| crystal | symmetry | theory | result |
|---|---|---|---|
| MnNiSi | P2₁/m, No. 11 | r²SCAN | bare plasma frequency ω_pl 2.62 eV; square root of the mean-square Fermi velocity 3.52 ×10⁵ m/s; resistivity–mean free path product (ρλ) 28.5 ×10⁻¹⁶ Ω m²; smallest intraband plasma frequency 2.56 eV; max. plasma freq. 2.67 eV; ρλ product along the best axis 25.4 ×10⁻¹⁶ Ω m² |
| TlMgCrF₆ | Ima2, No. 46 | r2SCAN+U | volume per atom 15.0 A^3/atom |
| SrRuO₃ | Pnma, No. 62 | r²SCAN | partial DOS of Sr 4d states at E_F per eV and Sr atom 0.023; partial DOS of Ru 4d states at E_F per eV and Ru atom 0.79; partial DOS of O 2p states at E_F per eV and O atom 0.12 |
| DyAgSn | P6₃mc, No. 186 | r²SCAN | σ_abs/V for a small spherical nanoparticle in water at λ = 400–700 nm 13 μm²/μm³; σ_abs/V for a small spherical nanoparticle in water at λ = 700–1350 nm 2.7 μm²/μm³ |
| Sc₄Ni₂Ir | R-3m, No. 166 | r²SCAN | nearest-neighbour bond length d(Sc–Ni) 2.68 Å; nearest-neighbour bond length d(Sc–Ir) 2.75 Å |
| Na2AgMnBr6 | P1 | r2SCAN+U+rVV10 | volume per atom 26.8 A^3/atom |
| MnP4O12 | P21 | r2SCAN+U | B/G 1.18; longitudinal wave velocity 5.20 km s⁻¹; transverse speed of sound 3.28 km s⁻¹; Debye velocity 3.61 km s⁻¹; Debye temperature T_D 447 K; κ_L,min 1.1 W/mK |
| NiSbF₅ | P-1, No. 2 | r2SCAN+U | average atomic basin volume of nickel from Bader analysis 9.0 Å^3; average atomic basin volume of antimony from Bader analysis 18.7 Å^3; average atomic basin volume of fluorine from Bader analysis 13.8 Å^3 |